Calculated properties

Compound, Space group, Method, ΔHf [eV atom⁻¹]
Na2YV5O15, Cmmm, PBE+U, -2.43
AgPbLaTeO6, F-43m, DFT-PBE, -1.31
W2MoGe2Si4, Cm, PET-OMAD-S (machine-learned potential), -0.35
Cu₂FeSn intermetallic, Amm2, SevenNet-0 (machine-learned potential), 0.05